formula  space group  method  remark  result
Sc3NpS6  P21/m  DFT-r2SCAN  -  valence band effective density of states N_v at 300 K 4.6e+19 per cm³; splitting between the top valence band and the next same-spin band 0.04 eV; splitting between the highest spin-up and highest spin-down valence states 0.73 eV
Mg₁₉Ba₅Si₁₂  P6̄2m  DFT-r2SCAN  -  average Bader volume of Ba 27.9 Å^3; average Bader volume of Mg 7.5 Å^3; average Bader volume of Si 46.0 Å^3
DyTbK₂Se₄  P2/m  DFT-HSE06  4f levels left out  calculated min. direct gap 2.69 eV
SmLa₂Cs₃S₆  C2/m  r2SCAN+rVV10  4f levels left out  E_hull 4 meV per atom; crystal density 4.48 g/cc
C₂₆H₂₄Cl₂CoN₈O₁₀S₂  P1̄  r2SCAN+rVV10  -  E_hull 493 meV per atom; cohesive energy 4.70 eV atom⁻¹; crystal density 1.78 g/cc
In₂AgCu  Amm2  DFT-r2SCAN  -  number of electrons in occupied 5p states per In atom 2.1; occupied In 5p band centre relative to E_F -3.48 eV
WZrSrO₆  P3̄1c  DFT-r2SCAN  -  E_hull 105 meV per atom; cohesive energy 6.68 eV atom⁻¹; crystal density 5.79 g/cc; formation energy per atom including spin-orbit coupling -3.063 eV atom⁻¹
AuAg₂SiSe₄  I4̄2m  r2SCAN+rVV10  -  bare conduction-electron plasma energy E_p 2.18 eV; unscreened plasma energy (minimum over polarisation directions) 1.85 eV; lowest plasmon frequency 1.36 eV; width Δ(ħω) of the transparency band above the plasmon 0.00 eV; solar absorptance at zero transmittance 72 %; visible transmittance T_vis at a film thickness of 10 nm 63 %